14H-SiC [P3m1] (at 2.5 GPa) was studied in GFN1-xTB (tight binding), where its mean electron effective mass equals 0.64 m_e. In the lab, SiC (α, wurtzite, P63mc) at ambient pressure shows an electron mass of 0.6 m_e.

NbTiO4 [No. 119] was studied in DFT (PBE), where its volume equals 12.6 Å³/atom.

InGa3Al2N6 [Pm] (+2% uniaxial strain along [010], other dimensions held) was studied in DFT (PBEsol), where its energy relative to the unstrained cell equals 4.647 meV/atom and its uniaxial stress, positive in tension equals 6.443 GPa.

IrCu2 [No. 164] was studied in DFT (PBE), where its density of states within about 0.2 eV of the Fermi level equals 0.697 states/eV per atom and its mean Fermi velocity equals 4.317 10⁵ m/s.

BaPbHf2O6 [P4/mmm] was studied in DFT (PBEsol) (remark: doubtful), where its hole mass (harmonic mean over directions) equals 1.533 m_e.

Sn6SSe2Te3 [C2/m] was studied in PET-OMat-S (machine-learned potential), where its volume equals 29.7 Å³/atom.

Within PET-OMat-S (machine-learned potential), ZrPdAuIn [P4mm] is found to have a volume of 19.8 Å³/atom.

LuPd4P2 [No. 136] was studied in SevenNet-l3i5 (machine-learned potential), where its formation energy equals -0.81 eV/atom.